DFT results

At the r²SCAN level, Na2AgScF6 (R3) shows a CBM effective mass of 0.67 m0. At the r2SCAN+rVV10 level, BaSnH2Cl8 (P-1) shows a CBM effective mass of 0.99 m0. At the r²SCAN level, ScAsS (Pnma) shows a CBM effective mass of 0.35 m0. At the r2SCAN+U level, RbCeSn2Cl8 (rubidium cerium tin chloride) (C2/m) shows a CBM effective mass of 47.00 m0. At the r2SCAN+rVV10 level, RbAgCu2I4 (rubidium silver copper iodide) (I222) shows a CBM effective mass of 0.42 m0. According to r2SCAN+U+rVV10, Li6TiI8 (lithium titanium iodide) (R-3m) has a CBM effective mass of 18.00 m0. According to r²SCAN, SmZnAsO (P4/nmm) has a CBM effective mass of 0.28 m0. According to r2SCAN+rVV10, ZnGa2Te2Se2 (C2) has a CBM effective mass of 0.23 m0. According to r2SCAN+rVV10, FeTaTe2 (iron tantalum telluride) (Cm) has a CBM effective mass of 1.20 m0. At the r2SCAN+rVV10 level, YInSn2Br8 (P2/m) shows a CBM effective mass of 0.90 m0. According to r²SCAN, NaVF6 (sodium vanadium fluoride) (C2/m) has a CBM effective mass of 22.00 m0. At the r²SCAN level, K2Ti(BO3)2 (R-3m) shows a CBM effective mass of 1.70 m0. According to r²SCAN, Li2YZrF8 (lithium yttrium zirconium fluoride) (I-4) has a CBM effective mass of 24.00 m0. At the r2SCAN+rVV10 level, C4H4KN3O5 (P21/c) shows a CBM effective mass of 4.20 m0. According to r²SCAN, NpSeF (P-6m2) has a CBM effective mass of 0.38 m0. According to r2SCAN+rVV10, GdSeI (Pmmn) has a CBM effective mass of 5.50 m0.